Calculated properties

| Formula | Space group | Case | Theory | Remark | Result |
|---|---|---|---|---|---|
| LiTi3S6 | P-3m1 | on the lattice of LiMo3S6 | PBE+D3(BJ) | - | average DOS within approximately ±0.2 eV of the Fermi level 0.318 states/eV per atom |
| Ni₅Au₃ | I4/mmm | - | r2SCAN | - | average DOS within approximately ±0.2 eV of the Fermi level 1.311 states/eV per atom; spin polarization ratio near the Fermi energy -75.28 %; maximum local spin moment 0.760 μB |
| TaNb₃VN₅ | Cm | ε_biax = -2.4% in the (001) plane | PBE | - | average DOS within approximately ±0.2 eV of the Fermi level 0.135 states/eV per atom |
| Cu₂ClI | R3̄m | - | PBE | doubtful | average DOS within approximately ±0.2 eV of the Fermi level 0.078 states/eV per atom |
| MoSi | Cmmm | - | revPBE | - | average DOS within approximately ±0.2 eV of the Fermi level 0.759 states/eV per atom |
| TiNb3WC5 | R3m | - | PBE | - | average DOS within approximately ±0.2 eV of the Fermi level 0.353 states/eV per atom |
| La₂CH | R3̄m | - | PBEsol | - | average DOS within approximately ±0.2 eV of the Fermi level 0.438 states/eV per atom; mean carrier speed at the Fermi energy 4.173 10⁵ m/s; Drude plasma energy ħω_p averaged over directions 3.577 eV; intraband plasma energy for polarisation parallel to the basal plane 3.971 eV; c-axis Drude plasma frequency 2.619 eV; ρ0λ averaged over transport directions 17.84 10⁻¹⁶ Ω m² |
| CrTiZrN3 | P3m1 | - | LDA | - | average DOS within approximately ±0.2 eV of the Fermi level 0.428 states/eV per atom; spin polarization ratio near the Fermi energy 11.39 %; maximum local spin moment 2.170 μB |